Formula  Space group  System  Method  Density of states N(E) averaged over approximately E_F ± 0.2 eV [states/eV per atom]
HfTiN  Cmmm  -  DFT (PBEsol)  0.457
(111)-oriented Cu3Au-type Pt₃Sc surface  -  6.9 Å thick film  AM05  0.982